At the vdW-DF2 level, Hf(NEtMe)4 adsorbed on bare Co(0001) (molecular adsorption, coverage 0.68 nm⁻²) shows a shortest bond from adsorbate Hf to surface Co of 3.37 Å.